{"compound": "zinc-blende indium phosphide", "space_group": "F-43m, cubic", "system": "Ru(In) defect, charge +1", "method": "r2SCAN", "remark": "such values missed their lab check, which had only other elements; one k-point can split like atoms by about 0.3 eV", "initial-state chemical shift of the P 2p binding energy with respect to the defect-free host, averaged over 4 atoms located 2.3 Å from the center of the defect [eV]": 0.70, "initial-state chemical shift of the In 3d binding energy with respect to the defect-free host, averaged over 11 atoms located 4.1 Å from the center of the defect [eV]": 0.27}